Computed values

[DFT (r2SCAN)] BiCaSbO₆ (P312, #149): formation energy = -1.77 eV/atom
[DFT (PBE)] LuLiO₂ (I4₁/amd, #141): formation energy = -2.91 eV/atom
[r2SCAN+rVV10] SbOF (P21): formation energy = -1.90 eV/atom
[r2SCAN+rVV10] CuNaCO₃ (Ibca, #73): formation energy = -1.45 eV/atom
[DFT (r2SCAN)] InAcN₂ (P6₃/mmc, #194): formation energy = -0.56 eV/atom
[DFT (r2SCAN)] VSbO₄ (Pnna, #52): formation energy = -2.06 eV/atom
[DFT (r2SCAN)] NiMg₂Y (Cmcm, #63): formation energy = -0.21 eV/atom
[DFT (r2SCAN)] Co₂TeO₆ (P3̄1m, #162): formation energy = -1.14 eV/atom
[DFT (r2SCAN)] KBiF4 (P4/mmm): formation energy = -2.77 eV/atom
[DFT (PBEsol)] Zn₃F₇ (Pmmm, #47): formation energy = -2.00 eV/atom
[r2SCAN+rVV10] Sr2GaHf2N5 (P3m1): formation energy = -1.44 eV/atom
[r2SCAN+rVV10] tetragonal ThAs₂: formation energy = -1.22 eV/atom